{"compound": "Sr2IrAuIn4", "space_group": "Amm2", "system": "(010) surface, 4.5 Å film", "method": "hybrid DFT (HSE06)", "remark": "doubtful: it includes the strain energy of another functional's geometry", "surface energy per unit area [J/m^2]": 0.86}
{"compound": "Ba3In2Bi4 (0 1 0)", "space_group": "C2/m, No. 12", "system": "4.9 Å film", "method": "PET-OMAD-S (machine-learned potential)", "surface energy per unit area [J/m^2]": 0.46}
{"compound": "Sc6Sn2O", "space_group": "Fm-3m", "system": "(111) surface, 10.2 Å film", "method": "hybrid DFT (HSE06)", "remark": "doubtful: it includes the strain energy of another functional's geometry", "surface energy per unit area [J/m^2]": 1.12}
{"compound": "Y3Cu4Si2 (0 0 1)", "space_group": "C2/m, No. 12", "system": "23.0 Å film", "method": "HISS", "remark": "doubtful: it includes the strain energy of another functional's geometry", "surface energy per unit area [J/m^2]": 1.29}